compound & symmetry & method & remark & highest phonon wavenumber at q = 0 (without LO–TO splitting) [1/cm] \\
\hline
FeIr2Rh & I4/mmm & PBEsol & without LO-TO splitting & 238 \\
Cs2 K2 O4 Os1 & #12 & MACE-MPA-0 (machine-learned potential) & without LO-TO splitting & 651 \\
Fe5 Rh1 & #12 & MACE-MPA-0 (machine-learned potential) & without LO-TO splitting & 256 \\
In4GaTe4Se & Imm2 & PET-OMAD-S (machine-learned potential) & without LO-TO splitting & 132 \\
Mg1 Sc1 Zn3 & #63 & MACE-MPA-0 (machine-learned potential) & without LO-TO splitting & 220 \\
Cu2HgGeSSe3 & Cm & PET-MAD-S 1.6 (machine-learned potential) & without LO-TO splitting & 316 \\
RhPCl2 & P3m1 & rVV10 & without LO-TO splitting & 580 \\
Al5 Co4 Pd1 & #123 & r²SCAN & without LO-TO splitting & 426 \\
Ir2 Pt1 Ti3 & #123 & PBEsol & without LO-TO splitting & 298 \\
Cu2 Ge1 O3 & #9 & MACE-MPA-0 (machine-learned potential) & without LO-TO splitting & 700 \\
Bi2 F8 Zn1 & #12 & PET-MAD-S 1.6 (machine-learned potential) & without LO-TO splitting & 524 \\
In2 Mg3 Ni2 & #166 & PET-OMat-S (machine-learned potential) & without LO-TO splitting & 296 \\
Bi1 In1 S1 & #12 & rVV10 & without LO-TO splitting & 238 \\
Br4 Cl2 Te1 Tl2 & #12 & PBEsol & without LO-TO splitting & 254 \\
Mn1 Sn2 Te4 & #12 & PBEsol & without LO-TO splitting & 195 \\
Ag2 Co2 Cu3 & #12 & MACE-MPA-0 (machine-learned potential) & without LO-TO splitting & 214 \\